r2SCAN gives an O atom (bonded to 1 In and 2 Ga; 2.89 Å from the defect) at an O vacancy holding two H (charge +2; as one H on metal and a hydroxyl; the missing O was bonded to 1 In, 1 Ga and 1 Zn; nearest metals Ga at 1.8 Å, In at 2.1 Å, Zn at 2.6 Å, Ga at 3.1 Å and Zn at 3.8 Å) in amorphous InGaZnO4 of low density (4.75 g/cm³) (remark: not checked against measurements; a learned potential made the glass; without the cell's charged background, about 0.2 eV higher per unit of positive charge; with the core hole its sign may differ) an initial-state ΔBE(O 1s) vs. the O mean in the defect-free film of 0.91 eV and a change in the atom's initial-state O 1s binding energy on introducing the defect of 0.81 eV.